| Crystal | Space group | Case | Theory | Remark | Result |
|---|---|---|---|---|---|
| gas-phase dissociative ionization e⁻ + EtNH2 → CH2NH2⁺ + CH3 + 2 e⁻ | - | parent molecule: ethylamine | B2GP-PLYP-D3(BJ)//ωB97X-D3(BJ) | this method's mean absolute error is over its lab check's limit | thermochemical threshold energy at 0 K 9.62 eV |
| Pbcn Hf0.5Zr0.5O2 (011) slab in vacuum (12 cation layers) | - | Miller indices referred to a 4.9 × 5.7 × 5.2 Å cell, alternating Hf and Zr planes, clean surface | LDA on r2SCAN+rVV10 geometries | not checked against measurements | surface energy (mean of both faces) 1.8 J/m²; energy relative to the bulk monoclinic (P21/c) phase 544.7 meV per cation; energy of the crystal that it was cut from relative to the bulk monoclinic (P21/c) phase 194.4 meV per cation; magnitude of the difference between its faces' vacuum levels 0.37 eV |
| pair of neutral Ar and Sc atoms in vacuum | - | different orbitals for different spins, lowest state found | scalar-relativistic r2SCAN | - | net number of unpaired spins (0.6 Å apart) 3; net number of unpaired spins (0.7 Å apart) 3; net number of unpaired spins (0.8 Å apart) 5; net number of unpaired spins (0.9 Å apart) 5; net number of unpaired spins (1 Å apart) 5; net number of unpaired spins (1.1 Å apart) 3 |
| polar orthorhombic (Pca21) Hf0.5Zr0.5O2 with Ce on 6.25% of the cation sites | - | (111) film at +2% biaxial strain, one quasi-random Hf15Zr15Ce2O64 cell, uniform polarization reversal with the polar and spacer layers swapping roles | PBEsol | not checked against measurements; another path to the same state is lower | switching barrier 65.6 meV per formula unit |
| orthorhombic hafnium disilicide | No. 63 | Si vacancy | RPBE | the same calculation in r2SCAN missed its lab check on diffusion in compounds | effective formation energy (stoichiometric crystal at 300 °C) 0.57 eV |
| H-substituted ZnO (P63mc, O-site dopant fraction 6.25%, dopant concentration 2.6×10²¹ cm⁻³) | - | without spin-orbit coupling, r2SCAN cell size and shape kept as before doping, periodically spaced neutral dopants, local point group 3m | HSE06 on r2SCAN geometries | not checked against measurements; another form is close in energy, and other methods may prefer it | spectral weight kept by the unfolded band (at the Fermi surface) 61 %; share of the band on H (at the Fermi surface) 2.1 %; share of the band on the replaced atom before doping (at the Fermi surface) 3.6 % |
| thermal ALD of NiAl on Al/Ni-terminated NiAl(110) from Ni(tmeda)Cl2, then AlH3(N(CH3)3) | - | doses: 10 Pa for 2 s then 100 Pa for 10 s, with 5 s purges, tmeda: tetramethylethylenediamine | a mean-field microkinetic model on optB88-vdW//rev-vdW-DF2 (worse than guessing on published processes) | this model missed its lab check; the model has no sink for the precursor's carbon, so any that stays limits growth; the cycles deposit an excess of the co-reactant's metal, off the film's composition, with solid C favoured; the amount may depend on the film's assumed reach; the co-reactant alone keeps depositing its own metal | net Al growth per cycle (200 °C) 8.2e+06 atoms/nm²; net Ni growth per cycle (200 °C) 28 atoms/nm² |
| OH* + * → H* + O* on Mo(111), with * a surface site | - | - | r2SCAN+rVV10//rev-vdW-DF2 | not checked against measurements | reaction energy (each species adsorbed separately) -0.64 eV |